crystal  method  interface distance d_int [Å]
Ag(111)/Mg-terminated KMgF₃(001)  r²SCAN+rVV10  2.92